First-principles data

crystal	functional	barrier height for holes going from the film to the substrate [eV]	barrier height for electrons going from the substrate to the film [eV]
film of ScAlO₃ (110) on hexagonal BN (0001)	r²SCAN+rVV10 with HSE06 band edges	-0.25	0.77
P-1 In4Sn3O12(001) on R-3c Al2O3(0001)	r²SCAN+rVV10 with HSE06 band edges	-0.18	-5.59
Fm-3m Na2Te(110) on P2/c InTaO4(010)	r²SCAN+rVV10 with HSE06 band edges	2.24	-0.40
P21 HfZrO4(001) [ferroelectric hafnia (100)] on Pca21 HfO2(100)	r²SCAN+rVV10 with HSE06 band edges	0.08	-0.24